Within r2SCAN+rVV10, the Co_Ni defect in Sc2Ni2O7 (Fd-3m) (1 in every 8 substituted) is found to have a net magnetic moment of the simulation cell (spin only) of 1 Bohr magnetons and a largest local magnetic moment (spin contribution) of 0.894 Bohr magnetons.
The In_Pb defect (site 1 of 6) in Pb6SSe2Te3 (P3m1) (1 in every 18 substituted) was studied in r2SCAN+rVV10, where its net magnetic moment of the simulation cell (spin only) equals 1 Bohr magnetons and its largest local magnetic moment (spin contribution) equals 0.242 Bohr magnetons.